Calculated properties

Formula & Space group & Case & Theory & Remark & Result \\
\hline
diamond cubic Si & Fd-3m & interstitial N next to interstitial O, net spin 0 μB at charge +1 and 1 μB at charge 0 & HSE & one charge is never the lowest (negative U); one vibration describes it poorly; such values missed their lab check & Huang Rhys factor (charge +1, from the geometry of charge 0) 16; effective phonon energy (charge +1, along the +1/0 configuration coordinate) 49 meV; effective phonon energy (charge 0, along the +1/0 configuration coordinate) 23 meV; emission width at 0 K (hole capture at charge 0) 0.13 eV \\
alpha-Al$_{2}$O$_{3}$ & - & La-on-Al substitution neighboring a C-on-Al substitution (La$_{Al}$–C$_{Al}$), lowest-energy configuration for each charge state & r²SCAN & the supercell may bias an open shell's anisotropy; not checked against measurements & lowest principal value of the elastic dipole (positive if it expands the crystal) (charge +2, Fermi level at the valence band top) 19.0 eV; middle principal value of the elastic dipole (positive if it expands the crystal) (charge +2, Fermi level at the valence band top) 28.6 eV; highest principal value of the elastic dipole (positive if it expands the crystal) (charge +2, Fermi level at the valence band top) 44.8 eV \\
amorphous In-Ga mixed oxide with a molar In-to-Ga ratio of 1:1 & - & O atom (bonded to 1 In and 2 Ga; 3.58 Å from the defect) at an O vacancy holding two H (charge +2; as one H on metal and a hydroxyl; the missing O was bonded to 3 In and 1 Ga; nearest metals In at 2.0 Å, In at 2.2 Å, Ga at 2.4 Å, In at 2.8 Å and In at 3.8 Å) & r²SCAN & not checked against measurements; a learned potential made the glass; without the cell's charged background, about 0.2 eV higher per unit of positive charge; with the core hole its sign may differ & initial-state O 1s binding-energy shift (relative to its element's mean in the defect-free film) 0.13 eV; initial-state O 1s binding-energy shift (relative to the same atom without the defect) 0.38 eV \\
InAlP2 (P-4m2) with Ge on 3.12% of the In sites (3.4×10²⁰ cm⁻³) & - & ordered alloy, periodic array of neutral dopants, at the undoped r2SCAN lattice, no spin-orbit coupling & TASK on r²SCAN geometries & not checked against measurements & shift of the valence band edge on doping (aligned at the host's cores) -0.012 eV; spectral weight kept by the valence band edge 99 %; share of the valence band edge on Ge 0.1 %; spin splitting of the valence band edge (minority minus majority) 0.007 eV; shift of the conduction band edge on doping (aligned at the host's cores) -0.040 eV; spectral weight kept by the conduction band edge 95 % \\
La$_{2}$O$_{3}$(0001) (hexagonal, bare surface) & - & reaction La* + HfCl4(g) → [1 Hf in La's place, with 1 Cl adsorbed]* + LaCl3(g) at a top La atom (originally bonded to 6 O), surface unit cell of 1.20 nm² & HSE06-D3(BJ)//r²SCAN+rVV10 & not checked against measurements & reaction energy of the conversion -0.71 eV \\
gaseous NHtBu & - & name: tert-butylaminyl radical & G0W0@ωB97X-D3(BJ)//ωB97X-D3(BJ) & not checked against measurements & binding energy of occupied level 7 (counted from the highest, with levels of like energy grouped) 14.3 eV; binding energy of occupied level 8 (counted from the highest, with levels of like energy grouped) 15.5 eV; binding energy of occupied level 9 (counted from the highest, with levels of like energy grouped) 16.2 eV; binding energy of occupied level 10 (counted from the highest, with levels of like energy grouped) 18.4 eV; binding energy of occupied level 11 (counted from the highest, with levels of like energy grouped) 22.6 eV; binding energy of occupied level 12 (counted from the highest, with levels of like energy grouped) 23.7 eV \\
reaction HfCp(NH)* + H* → Hf(NH)* + CpH* on Hf/N-terminated HfN(100) & - & - & RPBE//rev-vdW-DF2 & the saddle is only one stage's, and another may be higher; DFT didn't follow the whole path & activation barrier from the separately adsorbed reactants 2.35 eV \\
bare GaAs(110) & - & surface As atom (bonded to 2 Ga, and to O of the adsorbate; 0.2 Å above the adsorbate-free surface's top heavy atom) beside intact adsorbed RuO4, coverage 0.74 per nm² & HSE06 ΔSCF on r²SCAN+rVV10 geometries & its lab check passed, but had no case like this; partly dissociated, with a bond stretched by over 18%; a bond of the surface opens & core-level As 3d5/2 binding-energy shift (relative to the substrate's own line) 0.51 eV \\
monoclinic HfO2 & P21/c & C on O's site next to W on Hf's site, charge +1, spin 1/2, on the O site with 4 Hf at a mean 2.20 Å, about C1 symmetry, nucleus: Hf with 6 O at 2.02 to 2.29 Å and 1 C at 2.33 Å, 2.33 Å from the atom with the most spin & PBEsol on HSE06 geometries & hardly checked against measurements for such a metal; this charge is never the stable one; the isotropic part lacks core polarization & isotropic ¹⁷⁷Hf hyperfine coupling a 17.5 MHz; axial ¹⁷⁷Hf hyperfine coupling b (A∥ = a + 2b) 3.20 MHz \\
amorphous In-Zn mixed oxide with a molar In-to-Zn ratio of 1:1 & - & O atom (bonded to 1 In and 3 Zn; 2.77 Å from the defect) at interstitial H (charge -1; as H on metal; nearest metals In at 1.8 Å, In at 1.9 Å, Zn at 2.9 Å, Zn at 3.0 Å and Zn at 3.2 Å) & r²SCAN & such values missed their lab check; a learned potential made the glass; usually not the lowest form at this charge & quadrupole coupling C_Q of ¹⁷O 2.27 MHz; field-gradient asymmetry η 0.68 \\
monoclinic ZrO2 & P21/c & Nb on Zr's site next to a vacancy of O, charge -2, spin 1/2, on the O site with 4 Zr at a mean 2.21 Å, about C1 symmetry, nucleus: Nb with 6 O at 2.07 to 2.36 Å, part of the defect and with the most spin & DD-PBE0 on HSE06 geometries & not checked against measurements & quadrupole coupling eQVzz/h of ⁹³Nb -19.2 MHz \\
interfacial Ar in the Cu(111)/N-TiN(111) coincidence interface (N-terminated TiN) & - & substituting for Cu 0.8 Å from the interface plane, one solute atom per 0.66 nm², matched at 4:3 surface cells, rotated by 30°, TiN strained by -2.4% and -2.4% & r²SCAN & not checked against measurements; an idealized interface, with no sites tried inside the TiN & segregation energy from a substitutional site in bulk Cu (negative if bound) -0.76 eV \\